Calculated properties

amorphous Si3N4 with 4.3 NH2 and 4.3 NH per nm², H2O adsorbed on a full inhibitor layer of methanesulfonic acid (bound by MeSO3H + NH2* → CH3SO3* + NH3; 3.4 per nm²), 1.16 nm² cell / rev-vdW-DF2//r2SCAN+rVV10 (remark: r2SCAN+rVV10 missed its lab check on layers' densities and losses; one patch of a glass that a learned potential made; the slab has a lower form) / molecular adsorption energy (negative if bound) -0.55 eV
amorphous SiO2 surface bearing 4.1 OH groups per nm², MoOF4 adsorbed on a full inhibitor layer of acetic acid (bound by AcOH + OH* → C2H3O2* + H2O; 3.4 per nm²), 1.45 nm² cell / HSE06-D3(BJ)//r2SCAN+rVV10 (remark: not checked against measurements; one patch of a glass that a learned potential made; the slab has a lower form) / molecular adsorption energy (negative if bound) -1.00 eV
amorphous Al2O3 surface bearing 7.2 OH groups per nm², MoO2Cl2 adsorbed on a full inhibitor layer of (dimethylamino)trimethylsilane (bound by SiMe3(NMe2) + H* → SiC3H9* + C2H7N; 2.7 per nm²), less one molecule per cell,, 1.11 nm² cell / ωB97M-V//r2SCAN+rVV10 (remark: not checked against measurements; one patch of a glass that a learned potential made; the slab has a lower form) / molecular adsorption energy (negative if bound) -1.43 eV
clean (0001) facet of Ru, (3-aminopropyl)triethoxysilane adsorbed, 1.01 nm² cell / RPBE//r2SCAN+rVV10 (remark: not checked against measurements; crowded by its periodic images) / molecular adsorption energy (negative if bound) 0.65 eV
clean (110) facet of W, bis(cyclopentadienyl)dimethylhafnium adsorbed on a full inhibitor layer of butanethiol (bound by BuSH → C4H9* + S* + ½ H2; 2.7 per nm²), less one molecule per cell,, 1.48 nm² cell / r2SCAN+rVV10 (remark: not checked against measurements) / molecular adsorption energy (negative if bound) -1.21 eV
amorphous HfO2 surface bearing 6.7 OH groups per nm², tetrakis(dimethylamido)hafnium adsorbed on a full inhibitor layer of trimethoxy(propyl)silane (bound by Si(nPr)(OMe)3 + H* → SiC5H13O2* + CH4O; 2.5 per nm²), 1.19 nm² cell / ωB97M-V//r2SCAN+rVV10 (remark: not checked against measurements; one patch of a glass that a learned potential made) / molecular adsorption energy (negative if bound) -0.78 eV
TiN(111) with a full monolayer of O at the next-layer N lattice sites and 1/3 ML H bonded to O, trimethoxy(propyl)silane adsorbed, 0.93 nm² cell / r2SCAN+rVV10 (remark: not checked against measurements; includes a surface proton's move) / molecular adsorption energy (negative if bound) -1.26 eV